DFT results

An interstitial Mg atom in bromellite (beryllium oxide) was studied in r2SCAN with HSE06 band edges (remark: the carriers may be the host's own; a lower state may be missing; the guest may have taken a host atom's site; the host's gap may be too narrow; the carriers probably lie mostly on the host's atoms), where its (+2/0) defect level above the top of the valence band equals 6.67 eV and its (+2/0) defect level below the bottom of the conduction band equals 2.90 eV. Within HSE06 ΔSCF on r2SCAN+rVV10 geometries, an N atom (in a molecule with no bond to the surface; bonded to 2 C and Si; accepting an H bond from O) of intact adsorbed SiH2(NEt2)2 on a-SiO<sub>2</sub> with OH coverage of 4.1 nm⁻² (at a coverage of 0.69/nm²) (remark: not checked against measurements; one small patch, and a learned potential made the glass; the surface is metastable, as it has a lower form) is found to have a core-level N 1s binding-energy shift (relative to N bonded to 2 C and Si in gaseous SiH2(NEt2)2) of 0.34 eV. Si(100)-(2×1) surface with every dimer terminated by one H per atom, loaded with 5.1 HCl/nm² (1.18 nm² surface cell) was studied in rev-vdW-DF2//r2SCAN+rVV10 (remark: a rebuilt layer, which a real surface needn't reach; r2SCAN+rVV10 missed its lab check on level shifts), where its vacuum level shift relative to the unmodified surface, referenced to the electrostatic potential deep in the slab equals 0.55 eV. A surface O atom (bonded to 3 Mo, and to Si of the adsorbate; 0.3 Å above the adsorbate-free surface's top heavy atom) beside the adsorbed product of the step SiMe3(NMe2) → SiMe3* + NMe2* on Mo(110) surface with a 1/2 ML (2×1) oxygen overlayer in threefold sites (at a coverage of 0.89/nm²) was studied in PBEsol ΔSCF on r2SCAN+rVV10 geometries (remark: its lab check passed, but had no case like this; the product may have lower forms), where its E<sub>B</sub>(O 1s) (E<sub>F</sub> = 0, calibrated to one experimental line) equals 531.55 eV. an O vacancy near the interface of Hf0.5Zr0.5O2/SiO2 on Si(001) (1.7 Å into the amorphous SiO2 from interface 3, the second interface of SiO2 with Hf0.5Zr0.5O2, at a site bonded to 2 Si, Fermi level at the VBM of Si, against O2 molecules) was studied in r²SCAN (remark: one site in one model; not checked against measurements), where its defect formation energy E<sub>f</sub> for q = +1 equals 7.13 eV and its defect formation energy E<sub>f</sub> for q = 0 equals 5.92 eV. Within r2SCAN+rVV10, SiH2(NHtBu)2 adsorbed on bare monoclinic HfO2(-111) (adsorbed without dissociation, 0.76/nm²) (remark: at best metastable, as a reacted form is lower in r2SCAN+rVV10) is found to have a surface distortion energy of 0.62 eV, an adsorbate deformation energy of 2.23 eV, an interaction energy (E<sub>int</sub>) of the distorted fragments, adsorbate and surface of -5.34 eV and a non-local van der Waals contribution to the adsorption energy of -0.89 eV. Ag on Ta's site in Ta2N (P-31m) was studied in r²SCAN, where its q<sub>Bader</sub>(Ag) equals -0.23 e, its Ag magnetic moment equals 0.0 μ_B, its defect relaxation volume equals 2.6 Å³, its nearest Ag–N separation equals 2.35 Å and its nearest Ag–Ta separation equals 2.81 Å. Within HISS, a +2 charged peroxide defect (self-trapped holes) in amorphous indium gallium zinc oxide (In:Ga:Zn = 2:1:2) (located within a few Å of an O atom contributing to the VBM, whose bonds were originally 1.98 Å to Zn and 2.13 and 2.14 Å to In) (remark: a learned potential made the glass; not checked against measurements, and a related check on crystals missed; one site in one model) is found to have a (+2/0) defect level below the bottom of the conduction band of 1.51 eV and a (+2/0) defect level above the top of the valence band of 1.81 eV. the reaction AlH3(N(CH3)3)* → AlH2(N(CH3)3)* + H* on Al/Sc-terminated Al3Sc(111) precovered with 6.9 Cl per nm² (1.16 nm² cell) was studied in harmonic transition-state theory on RPBE//rev-vdW-DF2 (remark: may be too fast, as any rise to the separated fragments isn't counted), where its log10(s<sub>r</sub>) at 300 °C, with s<sub>r</sub> the reactive sticking coefficient without blocking by the layer equals -8.0. Within ωB97M-V//ωB97X-D3(BJ), the polar dissociation of an isolated RhH(PF<sub>3</sub>)<sub>2</sub> molecule to Rh(PF<sub>3</sub>)<sub>2</sub>⁺ and H⁻ by electron impact (remark: not checked against measurements) is found to have a 0 K thermochemical threshold energy of 9.53 eV. Within r2SCAN + Boltzmann transport, cubic In<sub>2</sub>RuLi (Fm-3m, no. 225) (remark: this method missed its lab check) is found to have a phonon-limited electrical resistivity at 295 K of 11.2 μΩ cm, a phonon-limited electrical resistivity at 373 K of 14.4 μΩ cm and a phonon-limited electrical resistivity at 673 K of 26.4 μΩ cm. Within rev-vdW-DF2, the reaction Rh(MeCp)(chd)* + O* → Rh(chd)* + cyclo[C(CH3)(O)CHCHCHCH]* on Rh(211) (chd: 1,3-cyclohexadiene) (remark: this method puts whole depositions too far uphill) is found to have a reaction energy at infinite separation of the adsorbed species of -1.09 eV. An ordered monolayer of the thiol C12H10S (R-SH → RS* + H*, R = biphenyl-4-yl, H* on a surface anion) on clean alpha-Al<sub>2</sub>O<sub>3</sub> (0001) (2.56 molecules per square nanometre, with 1 in the computational cell) was studied in rev-vdW-DF2 (remark: this kind of calculation missed its lab check; such changes were mostly too negative), where its coating-induced vacuum level shift without band bending equals -0.56 eV. In_2 cluster on the clean AlN(10-10) surface (unreacted adsorbed state) was studied in PBEsol (remark: the same calculation in r2SCAN+rVV10 missed its lab check), where its energy of the heaped or upright form less the flat-lying form equals 1.03 eV. Within B3LYP-D4/C-PCM, the first transition state (TS1) along the pathway by which H<sub>2</sub>SO<sub>4</sub> breaks the Si–O bond of Si(OSiH<sub>3</sub>)<sub>3</sub>-OH (a cluster representing SiO<sub>2</sub>) in water (3 further explicit waters, etchant at 1 mol/L, its parts already together, associative path; at this point: Si-O forms and H transfer) is found to have a distance between the central Si and the leaving O of 1.785 Å, a magnitude of the imaginary frequency ν‡ of 128 cm⁻¹, an incipient Si–O bond length of 2.160 Å and a bond angle between the attacking and departing groups of 179 °. Within LDA, polar o-HfO<sub>2</sub> co-doped with cation-site V (12.5%) and anion-site N (6.25%) (relaxed lattice parameters and positions (zero stress), one Hf<sub>28</sub>V<sub>4</sub>O<sub>60</sub>N<sub>4</sub> SQS, no configurational averaging) (remark: not checked against measurements) is found to have an a-axis lattice parameter of 5.216 Å, a cell parameter b of 4.950 Å and a unit-cell parameter c of 4.989 Å.